Calculated properties

gaseous VPhCl2, name: dichloro(phenyl)vanadium by ωB97M-V//ωB97X-D3(BJ) (remark: not checked against measurements) => adiabatic electron affinity 2.59 eV
α-cristobalite SiO2(101) with 4.9 single silanols per nm², band of the bend of OH bonded to Si (mixed with the Si-O stretch of OH bonded to Si; motion of the slab's own bonds; the lower in wavenumber of 2 such; one mode per cell) at the reacting site before the step O-SiMe3* + HfCl4 → O-HfCl3* + SiMe3Cl (earlier: SiMe3(NMe2) binds at O-H and loses NMe2 as HNMe2), 1.6 nm² cell by GGA-PBEsol (remark: not checked against measurements; rough, from few k-points) => infrared intensity (per cell, summed over both in-plane directions) 44 km/mol
amorphous In2O3, In atom (bonded to 6 O at 2.13 to 2.23 Å) (the lower in coupling of 2 such), undefected host, quenched structure no. 6 by r2SCAN with semicore states (remark: such values missed their lab check, which had only other elements; a learned potential made the glass) => quadrupole coupling C_Q of ¹¹⁵In 162 MHz
the gas-phase ligand exchange HfH2(CH3O)2 + AlH3 → HfH3(CH3O) + AlH2(CH3O) by r2SCAN-D4//ωB97X-D3(BJ) (remark: not checked against measurements) => reaction enthalpy at 298 K 68.6 kJ/mol
a-Ru45Si30O25, melted and then quenched by GGA-PBEsol (remark: its elements have begun to separate, so it may depend on the cell's size; a learned potential made the glass) => typical distance from O to the nearest O 2.56 Å, typical distance from O to the nearest Si 1.63 Å, typical distance from O to the nearest Ru 3.23 Å, typical distance from Si to the nearest Si 2.93 Å, typical distance from Si to the nearest Ru 2.36 Å, typical distance from Ru to the nearest Ru 2.54 Å
a-InGaZnO4 with 6.9 surface OH sites per nm², band of the scissor of SiH2 bonded to two O (mixed with the bend of OH bonded to Ga and In; one mode per cell) at the reacting site after the step O-SiH2(NEt2)* + H2O → O-SiH2(OH)* + HNEt2 (earlier: SiH2(NEt2)2 binds at O-H and loses NEt2 as HNEt2), slab model with a cell area of 1.2 nm² by GGA-PBEsol (remark: not checked against measurements; one small patch, and a learned potential made the glass; the product may have lower forms) => infrared intensity (per cell, field normal to the surface) 2.0 km/mol
gas-phase ligand exchange Ir(Me-amd)(CO)2 + SiH2Cl2 → IrCl(CO)2 + SiH2ClN(C(CH3)(NCH3))(CH3), Me-amd: N,N'-dimethylacetamidinate by ωB97M-V//ωB97X-D3(BJ) => Eckart tunneling factor at the highest transition state (100 °C) 1, Eckart tunneling factor at the highest transition state (200 °C) 1, Eckart tunneling factor at the highest transition state (300 °C) 1, Eckart tunneling factor at the highest transition state (400 °C) 1
Ge-Ge bond scission of the native-oxide-covered Ge model cluster Ge(OGeH3)2(GeH3)-GeH3 by HF2⁻ in water, direct reaction in 1 M etchant without forming an adduct, 3 extra explicit solvent waters by PBE0-D3(BJ)/SMD//B3LYP-D4 (remark: this method missed its lab check; no saddle was found, so a constrained structure stands in for it) => Gibbs energy of the first transition state relative to the separated reactants (Ge-F forms and Ge-Ge breaks, 25 °C) 119.5 kJ/mol
wurtzite GaN, Mn(Ga)-S(N) pair, charge 0, spin 5/2, about Cs symmetry, nucleus: S with 3 Ga at 2.23 to 2.25 Å and 1 Mn at 2.33 Å, part of the defect, 2.33 Å from the atom with the most spin by r2SCAN on HSE06 geometries => quadrupole coupling eQVzz/h of ³³S 7.31 MHz, net spin on the atom (in its Voronoi cell) 0.086 electrons
gaseous Si(O)Me2, name: dimethyloxosilicon by binary-encounter-Bethe (BEB) theory on G0W0 levels//ωB97X-D3(BJ) (remark: not checked against measurements) => total electron-impact ionization cross section at 100 eV 10.7 Å², total electron-impact ionization cross section at 200 eV 8.53 Å², total electron-impact ionization cross section at 500 eV 5.00 Å², total electron-impact ionization cross section at 1000 eV 3.03 Å²
bare Ta(110), ordered monolayer of C6H6O (R-OH → RO* + ½ H2, R = phenyl), 5.21 molecules per nm², 2 per cell by r2SCAN+rVV10 on rev-vdW-DF2 geometries (remark: not checked against measurements) => reaction energy per molecule (from the uncoated surface and the gas, negative if favourable) -2.52 eV, work function of the uncoated surface 5.02 eV
HCl-treated TiO2 anatase (101) (bare before treatment, 7.8 HCl/nm² adsorbed), in-plane supercell area: 1.16 nm2 by r2SCAN+rVV10 (remark: a rebuilt layer, which a real surface needn't reach; from a provisional projection) => mean H-O ICOHP (added H bonded to 1 O) -9.05 eV, mean H-O bond order ICOBI (added H bonded to 1 O) 0.73
saddle point for Cl migration into the Co/Si-terminated (110) surface of CoSi2, Cl coverage 1.2 atoms/nm², between the most stable surface site and the most stable subsurface site up to 2.15 Å deep by rev-vdW-DF2 (remark: the saddle leads to a state with a displaced host atom) => largest displacement of a host atom 0.81 Å, strain energy of the host lattice 3.69 eV
monoclinic HfO2 (P21/c), W(Hf)-V(O) pair, on O bonded to 3 Hf at 2.08 Å on average, magnetization 2 μB per cell at charge -2 and 1 μB per cell at charge -3 by HSE06 hybrid DFT (remark: the spin is unsure) => mass-weighted displacement ΔQ between the charge states (-2/-3) 2.37 amu^½ Å, largest displacement of an atom between the charge states (-2/-3) 0.09 Å
gas-phase dissociative ionization e⁻ + Ni(EtCp)H → Ni(EtCp) + H⁺ + 2 e⁻ by CCSD(T)//ωB97X-D3(BJ) (remark: not checked against measurements) => thermochemical threshold energy at 0 K 16.43 eV
Ge(111), with one H on each top Ge atom, reaction Ge-H* + TiCl4 → Ge-TiCl3* + HCl (ligand exchange on a hydrogen-ended surface), 1.25 nm² simulation cell by RPBE//r2SCAN+rVV10 (remark: not checked against measurements) => activation barrier (from the adsorbed state) 2.02 eV, transition-state energy (relative to the separated reactants) 2.22 eV, reverse barrier (from the adsorbed products) 0.78 eV, overall barrier (largest rise from any state to a later one, desorption included) 2.22 eV
reaction Ru(EtCp)(dmpd)* → Ru(dmpd)* + (EtCp)* on Ru(10-15) precovered with 1.2 dmpd per nm², 1.69 nm² cell, dmpd: 2,4-dimethylpentadienyl by harmonic transition-state theory on RPBE//rev-vdW-DF2 (remark: the barrier may be far too high, as the path may not begin at the reactant's lowest pose; may be too fast, as any rise to the separated fragments isn't counted; the reactant is unbound in this method, so this means little) => log10 of the forward rate constant in s⁻¹ (200 °C) 3.8, log10 of the forward rate constant in s⁻¹ (300 °C) 5.4, log10 of the forward rate constant in s⁻¹ (400 °C) 6.5
AlNTi2 (P63/mmc), Os diffusion by exchange with a vacancy, replacing aluminum, with an aluminum-site vacancy as its partner by RPBE on r2SCAN geometries (remark: not checked against measurements; activation energies built on it missed their lab check) => migration barrier (within the (001) plane) 0.96 eV, top of the highest hop in which the guest moves (above the lowest guest-vacancy pair) 0.96 eV
diamond cubic Si, Ge(Si)-Cu(i) pair, spin magnetic moments of 0 and 1 μB in charge states +1 and 0, respectively by HSE06 hybrid DFT (remark: depends on the cell's size) => mass-weighted displacement ΔQ between the charge states (+1/0) 0.24 amu^½ Å, largest displacement of an atom between the charge states (+1/0) 0.01 Å
Ni2Al3 (P-3m1), Bi migration by the vacancy mechanism, starting from Bi on Ni's site and a vacancy of Ni, whose lowest pair has Bi moved to Al's site by RPBE on r2SCAN geometries (remark: not checked against measurements; the host rearranges differently round the pair and the lone vacancy) => solute-vacancy binding energy (positive if they attract) 1.97 eV
4H-CSi, P(C)-Ti(Si) pair, 4H structure, net charge +1, at the C position with 4 Si atoms 1.89 Å away and the Si position with 4 C atoms 1.88 to 1.89 Å away by r2SCAN meta-GGA => Bader charge of Si (one atom 4.5 Å from the defect's centre) 2.73 e, Bader charge of Si (one atom 5.5 Å from the defect's centre) 2.71 e
H2_ads → 2 H_ads on Ir(111) (CO precoverage = 7.8 nm⁻²), periodic surface cell of 1.03 square nanometres by rev-vdW-DF2 (remark: this method missed its lab check on clean surfaces' barriers; DFT didn't follow the whole path; the clean surface's value is doubtful) => energy of the transition state less that on the clean surface, both relative to the gas 0.11 eV
ZrSSe (S-Zr-Se upward) on SnS2, AbC BaC stacked heterobilayer, stacking listed bottom to top, anions in uppercase, layers strained to a common in-plane lattice constant by DFT-LDA (remark: not checked against measurements) => valence band maximum relative to the vacuum above -5.908 eV, conduction band minimum relative to the vacuum above -5.518 eV
IrO2 (P42/mnm), P bound to the Ir vacancy, P adjacent to 6 O by r2SCAN+rVV10 on rescaled r2SCAN geometries (remark: not checked against measurements) => binding energy of interstitial P to the vacancy (positive if they attract, without zero-point energy) 7.82 eV, binding energy of interstitial P to the vacancy (positive if they attract, with zero-point energy from r2SCAN) 7.86 eV